HgIBr (Cmc21) by GGA-PBE => V/N 45.4 Å³ per atom